Calculated properties

Calculations on an Al atom (bonded to 4 O at 1.75 to 1.82 Å; 3.1 Å into the amorphous Al2O3 from the electrode's outer plane) in a stack of metal-insulator-metal structure with Mo(110) electrodes and an amorphous Al2O3 dielectric with LAK ΔSCF on r²SCAN geometries (remark: atoms' shifts narrowly missed their lab check; one small model of the interface; the stack has a lower, rebuilt form; the shift's zero is unsure by a few tenths of an eV; the frozen core made Al's shifts 12% off in test molecules) yield a core-level Al 2p binding-energy shift (relative to the mean line 3 to 5.5 Å from the metal in the amorphous Al2O3) of 0.04 eV.
With PBEsol ΔSCF on HSE06 geometries, we obtain for an Al atom (bonded to 3 N at 1.90 to 1.99 Å and 1 Ga at 2.72 Å; 1.8 Å from the defect's centre; 3.7 Å into the Al0.25Ga0.75N from the interface at the Ga face (0001) of Al0.25Ga0.75N) at an N vacancy (charge -1; 4.0 Å into the Al0.25Ga0.75N from the interface at the Ga face (0001) of Al0.25Ga0.75N) in a stack of Al2O3/Al0.25Ga0.75N(0001) (remark: atoms' shifts narrowly missed their lab check; one small model of the interface; the glass has partly ordered; the frozen core made Al's shifts 12% off in test molecules) a core-level Al 2p binding-energy shift (relative to the mean line inside the Al0.25Ga0.75N without the defect) of -0.41 eV, an initial-state part of the Al 2p shift (relative to the mean line inside the Al0.25Ga0.75N without the defect) of 0.12 eV and a final-state (screening) part of the Al 2p shift (relative to the mean line inside the Al0.25Ga0.75N without the defect) of -0.53 eV.
With HSE06 ΔSCF on r²SCAN geometries, we obtain for the B(N)–Al(B) complex in hexagonal boron nitride (at the measured lattice, charge +2, atom: Al with 3 N at 2.00 to 2.24 Å and 4 B at 2.11 to 2.53 Å, part of the defect) (remark: such values missed their lab check, which had only other elements) a core-level Al 2p binding-energy shift (relative to Al on B's site at charge 0) of 3.35 eV.
With PBEsol ΔSCF on r²SCAN geometries, we obtain for Al on Ti's site next to Ga on Ti's site in rutile TiO2 (space group P42/mnm) (charge -2, atom: Al with 6 O at 1.89 to 1.95 Å, part of the defect) (remark: such values missed their lab check, which had only other elements) a core-level Al 2p binding-energy shift (relative to Al on Ti's site at charge -1) of -0.04 eV.
Calculations on an Al atom (bonded to 5 O at 1.84 to 1.93 Å; 4.0 Å from the defect's centre; 5.0 Å into the amorphous Al2O3 from the other interface) at interstitial H (charge +1; 4.9 Å into the amorphous Al2O3 from the interface) in a stack of amorphous HfO2 on amorphous Al2O3 with HSE06 ΔSCF (remark: atoms' shifts narrowly missed their lab check; one small model of the interface; the frozen core made Al's shifts 12% off in test molecules) yield a core-level Al 2p binding-energy shift (relative to the mean line inside the amorphous Al2O3 without the defect) of 0.57 eV.
With r²SCAN ΔSCF on HSE06 geometries, we obtain for an Al atom (bonded to 2 O at 1.70 to 1.85 Å and 2 As at 2.43 to 2.52 Å; 2.1 Å from the defect's centre; 0.9 Å into the amorphous Al2O3 from the interface) at an O vacancy (charge 0; 1.0 Å into the amorphous Al2O3 from the interface) in a stack of Al2O3 on arsenic-terminated (001) In0.5Ga0.5As (remark: atoms' shifts narrowly missed their lab check; one small model of the interface; the alloy is an ordered stand-in; includes a wider rearrangement of the stack; the frozen core made Al's shifts 12% off in test molecules) a core-level Al 2p binding-energy shift (relative to the same atom without the defect) of -0.96 eV.
With PBEsol ΔSCF on r²SCAN geometries, we obtain for an added Al atom (bonded to 6 O at 1.89 to 2.11 Å; 2.1 Å into the amorphous Al2O3 from the electrode's outer plane) at Al on N's site (2.1 Å into the amorphous Al2O3 from the electrode's outer plane) in a stack of amorphous Al2O3 between TiN(001) electrodes with 5.2 more O per nm² (remark: atoms' shifts narrowly missed their lab check; one small model of the interface; the stack has a lower, rebuilt form; includes a wider rearrangement of the stack; atoms move off their sites; the shift's zero is unsure by a few tenths of an eV; the frozen core made Al's shifts 12% off in test molecules) a core-level Al 2p binding-energy shift (relative to the mean line 3 to 5.5 Å from the metal in the amorphous Al2O3 without the defect) of 0.96 eV, an initial-state part of the Al 2p shift (relative to the mean line 3 to 5.5 Å from the metal in the amorphous Al2O3 without the defect) of 1.29 eV and a final-state (screening) part of the Al 2p shift (relative to the mean line 3 to 5.5 Å from the metal in the amorphous Al2O3 without the defect) of -0.33 eV.
Calculations on the Ca(Ga)–Al(Ga) complex in wurtzite gallium nitride (charge -1, atom: Al with 4 N at 1.83 to 1.91 Å, part of the defect) with r²SCAN ΔSCF (remark: such values missed their lab check, which had only other elements) yield a core-level Al 2p binding-energy shift (relative to Al on Ga's site at charge 0) of -0.59 eV, an initial-state part of the Al 2p shift (relative to Al on Ga's site at charge 0) of -0.58 eV and a final-state (screening) part of the Al 2p shift (relative to Al on Ga's site at charge 0) of -0.01 eV.
Calculations on an Al atom (bonded to 5 O at 1.83 to 1.99 Å; 1.8 Å from the defect's centre; 2.2 Å into the amorphous Al2O3 from the interface) at an O dangling bond (backed by one Al) (charge -1; 1.4 Å into the amorphous Al2O3 from the interface) in a stack of a-Al2O3-coated WSe2 monolayer with PBEsol ΔSCF on HSE06+D3(BJ) geometries (remark: atoms' shifts narrowly missed their lab check; one small model of the interface; includes a wider rearrangement of the stack; a bond of the stack has broken; the frozen core made Al's shifts 12% off in test molecules) yield a core-level Al 2p binding-energy shift (relative to the mean line inside the amorphous Al2O3 without the defect) of -0.05 eV, an initial-state part of the Al 2p shift (relative to the mean line inside the amorphous Al2O3 without the defect) of 0.03 eV and a final-state (screening) part of the Al 2p shift (relative to the mean line inside the amorphous Al2O3 without the defect) of -0.08 eV.
Calculations on the O(i)–Al(Si) complex in diamond cubic silicon (charge +1, atom: Al with 1 O at 1.79 Å and 2 Si at 2.34 Å, part of the defect) with r²SCAN ΔSCF (remark: such values missed their lab check, which had only other elements; one k-point can split like atoms by about 0.3 eV; less sure, as charge may have moved towards the hole) yield a core-level Al 2p binding-energy shift (relative to Al on Si's site at charge -1) of 2.36 eV and a final-state (screening) part of the Al 2p shift (relative to Al on Si's site at charge -1) of 0.19 eV.
With PBEsol ΔSCF on r²SCAN geometries, we obtain for the Ti(Si)–Al(Si) complex in β-silicon nitride (charge -1, atom: Al with 4 N at 1.82 to 1.83 Å, part of the defect) (remark: such values missed their lab check, which had only other elements) a core-level Al 2p binding-energy shift (relative to Al on Si's site at charge -1) of 0.02 eV.
Calculations on an Al atom (bonded to 4 O at 1.73 to 1.79 Å; 2.3 Å from the defect's centre; 3.4 Å into the amorphous Al2O3 from the interface) at an O vacancy with added H (charge +3; 3.4 Å into the amorphous Al2O3 from the interface) in a stack of amorphous InGaZnO4 capped with amorphous Al2O3 with r²SCAN ΔSCF on HSE06 geometries (remark: atoms' shifts narrowly missed their lab check; one small model of the interface; includes a wider rearrangement of the stack; atoms move off their sites; the passivant doesn't stay bonded at the defect; the frozen core made Al's shifts 12% off in test molecules) yield a core-level Al 2p binding-energy shift (relative to the mean line inside the amorphous Al2O3 without the defect) of 0.30 eV.
Calculations on an Al atom (bonded to 1 O at 1.84 Å and 8 Ti at 2.67 to 3.21 Å; bonded to the added O; 4.1 Å into the electrode from the electrode's outer plane) at interstitial O (4.0 Å into the electrode from the electrode's outer plane) in a stack of a-HfO2 between two Ti3AlC(001) contacts with r²SCAN ΔSCF (remark: atoms' shifts narrowly missed their lab check; one small model of the interface; the stack's own moments are left out; the frozen core made Al's shifts 12% off in test molecules) yield a core-level Al 2p binding-energy shift (relative to the mean line inside the electrode without the defect) of 0.49 eV.
Calculations on the Y(Al)–N(O) complex in alpha-alumina (charge +1, atom: Al with 5 O at 1.79 to 2.05 Å and 1 N at 1.89 Å, 1.9 Å from the defect) with HSE06 ΔSCF on r²SCAN geometries (remark: such values missed their lab check, which had only other elements) yield a core-level Al 2p binding-energy shift (relative to the perfect crystal) of 0.41 eV.
With PBEsol ΔSCF on HSE06 geometries, we obtain for an Al atom (bonded to 4 N at 1.80 to 1.91 Å; 1.8 Å from the defect's centre; 1.4 Å into the Al0.25Ga0.75N from the interface at the N face (000-1) of Al0.25Ga0.75N) at an N dangling bond (backed by two Al and one Ga) (charge -1; 1.1 Å into the Al0.25Ga0.75N from the interface at the N face (000-1) of Al0.25Ga0.75N) in a stack of SiO2 on the polar faces of Al0.25Ga0.75N (remark: atoms' shifts narrowly missed their lab check; one small model of the interface; the frozen core made Al's shifts 12% off in test molecules) a core-level Al 2p binding-energy shift (relative to the mean line inside the Al0.25Ga0.75N without the defect) of -1.01 eV, an initial-state part of the Al 2p shift (relative to the mean line inside the Al0.25Ga0.75N without the defect) of -1.14 eV and a final-state (screening) part of the Al 2p shift (relative to the mean line inside the Al0.25Ga0.75N without the defect) of 0.13 eV.
With HSE06 ΔSCF, we obtain for an Al atom (bonded to 1 H at 1.69 Å and 3 O at 1.77 to 1.78 Å; bonded to the added H; 0.5 Å into the amorphous Al2O3 from the interface) at an O vacancy with added 2 H (charge +2; 0.6 Å into the amorphous Al2O3 from the interface) in a stack of a-Al2O3 on (-201)-oriented β-Ga2O3 (remark: atoms' shifts narrowly missed their lab check; one small model of the interface; the glass has partly ordered; atoms move off their sites; the frozen core made Al's shifts 12% off in test molecules) a core-level Al 2p binding-energy shift (relative to the same atom without the defect) of 0.40 eV.
With r²SCAN ΔSCF on HSE06 geometries, we obtain for an Al atom (bonded to 1 H at 1.67 Å and 3 O at 1.73 to 1.77 Å; bonded to the added H; 0.4 Å into the amorphous Al2O3 from the interface) at an O vacancy with added H (charge +1; 0.8 Å into the amorphous In3GaZn2O8 from the interface) in a stack of amorphous In3GaZn2O8 capped with amorphous Al2O3 (remark: atoms' shifts narrowly missed their lab check; one small model of the interface; the frozen core made Al's shifts 12% off in test molecules) a core-level Al 2p binding-energy shift (relative to the mean line inside the amorphous Al2O3 without the defect) of 0.22 eV.
With PBEsol ΔSCF on HSE06 geometries, we obtain for an Al atom (bonded to 4 O at 1.68 to 1.82 Å; 2.3 Å from the defect's centre; 1.1 Å into the amorphous Al2O3 from the interface) at an O vacancy with added H (charge +3; 0.6 Å into the amorphous Al2O3 from the interface) in a stack of amorphous SiO2 capped with amorphous Al2O3 (remark: atoms' shifts narrowly missed their lab check; one small model of the interface; includes a wider rearrangement of the stack; atoms move off their sites; the passivant doesn't stay bonded at the defect; the frozen core made Al's shifts 12% off in test molecules) a core-level Al 2p binding-energy shift (relative to the mean line inside the amorphous Al2O3 without the defect) of 2.21 eV, an initial-state part of the Al 2p shift (relative to the mean line inside the amorphous Al2O3 without the defect) of 2.03 eV and a final-state (screening) part of the Al 2p shift (relative to the mean line inside the amorphous Al2O3 without the defect) of 0.18 eV.
Calculations on Al on Si's site next to Ti on Si's site in 4H-SiC (space group P63mc) (4H polytype, charge -1, on the Si site with 4 C at 1.89 to 1.90 Å and the Si site with 4 C at 1.88 to 1.89 Å, atom: Al with 4 C at 1.97 to 1.98 Å, part of the defect) with HSE06 ΔSCF on r²SCAN geometries (remark: such values missed their lab check, which had only other elements) yield a core-level Al 2p binding-energy shift (relative to Al on Si's site at charge -1) of 0.09 eV.
With HSE06 ΔSCF on r²SCAN geometries, we obtain for the H(i)–N(O) complex in rhombohedral perovskite lanthanum aluminate (charge 0, atom: Al with 5 O at 1.88 to 1.93 Å and 1 N at 1.96 Å, 2.0 Å from the defect) (remark: such values missed their lab check, which had only other elements) a core-level Al 2p binding-energy shift (relative to the perfect crystal) of -0.20 eV.
Calculations on an Al atom (bonded to 4 O at 1.76 to 1.95 Å and 1 Zr at 3.20 Å; 1.8 Å from the defect's centre; 1.0 Å into the amorphous Al2O3 from the interface) at an O vacancy (charge +1; spin moment 1 μB; 0.5 Å into the amorphous Al2O3 from the interface) in a stack of amorphous ZrO2 on amorphous Al2O3 with r²SCAN ΔSCF on HSE06 geometries (remark: atoms' shifts narrowly missed their lab check; one small model of the interface; the mean of any spin-split line; includes a move of the unpaired electrons, which photoemission may not show; the frozen core made Al's shifts 12% off in test molecules) yield a core-level Al 2p binding-energy shift (relative to the same atom without the defect) of -0.45 eV.
With PBEsol ΔSCF on HSE06 geometries, we obtain for an Al atom (bonded to 4 N at 1.80 to 1.95 Å; 3.7 Å from the defect's centre; 1.4 Å into the Al0.25Ga0.75N from the interface at the N face (000-1) of Al0.25Ga0.75N) at interstitial H (charge -1; 4.6 Å into the Al0.25Ga0.75N from the interface at the N face (000-1) of Al0.25Ga0.75N) in a stack of Si3N4/Al0.25Ga0.75N system (polar Al0.25Ga0.75N orientations) (remark: atoms' shifts narrowly missed their lab check; one small model of the interface; the frozen core made Al's shifts 12% off in test molecules) a core-level Al 2p binding-energy shift (relative to the same atom without the defect) of -0.53 eV, an initial-state part of the Al 2p shift (relative to the same atom without the defect) of -0.52 eV and a final-state (screening) part of the Al 2p shift (relative to the same atom without the defect) of -0.01 eV.
With HSE06 ΔSCF on r²SCAN geometries, we obtain for the N(i)–Hf(Al) complex in wurtzite aluminum nitride (space group P6_3mc) (charge -2, atom: Al with 5 N at 1.94 to 2.02 Å, 1.9 Å from the defect) (remark: such values missed their lab check, which had only other elements) a core-level Al 2p binding-energy shift (relative to the perfect crystal) of -1.29 eV.
Calculations on an Al atom (bonded to 5 O at 1.80 to 1.99 Å; 3.2 Å from the defect's centre; 0.1 Å into the amorphous InGa3Zn2O8 from the interface) at an O vacancy with added S (charge +2; 1.4 Å into the amorphous InGa3Zn2O8 from the interface) in a stack of amorphous InGa3Zn2O8 capped with amorphous Al2O3 with r²SCAN ΔSCF on HSE06 geometries (remark: atoms' shifts narrowly missed their lab check; one small model of the interface; includes a wider rearrangement of the stack; an unsure alignment; atoms move off their sites; the frozen core made Al's shifts 12% off in test molecules; includes this model's interface dipole) yield a core-level Al 2p binding-energy shift (relative to the mean line inside the amorphous Al2O3 without the defect) of 0.64 eV.